With HSE06-D3(BJ)//r2SCAN+rVV10 with a ωB97M-V cluster correction, we obtain for the reaction Si-H* + Ta(OEt)5 → Si-Ta(OEt)4* + EtOH (ligand exchange on a hydrogen-ended surface) on Si(100)-2×1 slab with the dangling bond of every dimer atom saturated by one H (1.18 nm² surface cell) (remark: not checked against measurements) an overall barrier (largest rise from any state to a later one, desorption included) of 1.22 eV. Calculations on the ligand transfer F* + SiHCl(CH3)2 → H* + SiFCl(CH3)2, which hands H to a top Zr atom (originally bonded to 5 F and 3 O) on fluorinated monoclinic ZrO2(-111), with 18.0 F per nm² (1.33 nm² cell) with RPBE//r2SCAN+rVV10 (remark: r2SCAN+rVV10 missed its lab check on barriers; the product has a lower form; the starting site has a lower form; the surface is metastable, as it has a lower form) yield an overall barrier (largest rise from any state to a later one, desorption included) of 1.47 eV. With HSE06-D3(BJ)//r2SCAN+rVV10, we obtain for the ligand transfer F* + NbCl5 → Cl* + NbFCl4, which hands Cl to a top Al atom (originally bonded to 6 F) on alpha-AlF3 (01-12), 6-fold coordinated site (surface unit cell of 1.92 nm²) (remark: r2SCAN+rVV10 missed its lab check on barriers; a higher saddle may lie on the way; a lower path may exist; a more strongly bound state lies off this path) an overall barrier (largest rise from any state to a later one, desorption included) of 1.81 eV. Calculations on the reaction O-H* + SiMe3(OMe) → O-SiMe3* + MeOH (first ligand exchange) on hydroxylated α-Al2O3(0001), with 15.3 bridging OH per nm² (1.37 nm² cell) with RPBE//r2SCAN+rVV10 (remark: r2SCAN+rVV10 missed its lab check on barriers; the path ends above the lowest product, and the step's own rise may be far lower) yield an overall barrier (largest rise from any state to a later one, desorption included) of 2.23 eV. Calculations on inward diffusion of O at the Ru(0001) surface (the most weakly bound atom of an adsorbed layer of 15.7 O atoms/nm² (9 per cell), with the others left on the surface, from its most stable site up to 2.15 Å deep to that 2.15 to 4.3 Å deep) with rev-vdW-DF2 (remark: not checked against measurements) yield an overall barrier (without zero-point energy) of 1.69 eV, a zero-point correction to the barrier of -0.03 eV and a rate prefactor (300 °C) of 8.4e+12 s⁻¹. With RPBE on rescaled rev-vdW-DF2 geometries, we obtain for outward H diffusion at the (100) facet of ferromagnetic Ni (areal density 1.8 H atoms/nm², from the strongest binding site no more than 2.15 Å below the surface to the strongest one on it) (remark: the same calculation in rev-vdW-DF2 missed its lab check) an overall barrier (without zero-point energy) of 0.32 eV. Calculations on the reaction OH* + tBuOH → OtBu* + H2O (surface group's replacement) on hydroxylated wurtzite ZnO(0001), with 5.6 bridging OH per nm² (1.08 nm² cell) with ωB97M-V//r2SCAN+rVV10 (remark: not checked against measurements; no saddle was found; the barrier from the intact adsorbed state is unknown; the polar slab has an unscreened field; the product isn't quite the equation's) yield an overall barrier (largest rise from any state to a later one, desorption included) of 1.29 eV. With ωB97M-V//r2SCAN+rVV10, we obtain for the etch step (*O)3Si(OH) + HF(g) + H2O(g) → (*O)2SiF(OH) + *OH + H2O(g) (HF breaking the Si-O back bond, with H2O as the proton's relay) on OH-terminated a-SiO2, 4.1 OH/nm² (initial d(Si–O) = 1.60, 1.63, 1.64, 1.64 Å at one Si site, 1.45 nm² supercell) (remark: r2SCAN+rVV10 missed its lab check on barriers; a better way to the gas may need less; a higher saddle may lie on the way; one patch of a glass that a learned potential made; one site of one small amorphous model; the surface is metastable, as it has a lower form) an overall barrier (largest rise from any state to a later one, desorption included) of 1.27 eV. With r2SCAN+rVV10 on rescaled rev-vdW-DF2 geometries, we obtain for oxygen in-diffusion at the Ni-terminated δ-Ni2Si(100) surface (cell axes b < a < c, 1.9 O per nm², starting at the favoured surface site and ending at the favoured site ≤ 2.15 Å deep) (remark: not checked against measurements) an overall barrier (without zero-point energy) of 2.73 eV. With RPBE//r2SCAN+rVV10, we obtain for the etch step *W + *OH + HF(g) → *W-F + H2O(g) (HF turning OH into H2O; once the site has reacted with 1 HF) on clean m-WO3(001) (surface unit cell of 1.08 nm²) (remark: not checked against measurements; a better way to the gas may need less; the barrier may be largely the molecule's release from another site) an overall barrier (largest rise from any state to a later one, desorption included) of 1.50 eV. Calculations on the reaction GeH3(g) + H* → GeH4(g) (abstraction by a radical) at a surface Ge atom on H-passivated Ge(001)-(2×1) (surface cell area 2.56 nm²) with RPBE//r2SCAN+rVV10 (remark: r2SCAN+rVV10 missed its lab check on barriers; no saddle was found; the barrier from the intact adsorbed state is unknown) yield an overall barrier (largest rise from any state to a later one, desorption included) of 0.00 eV.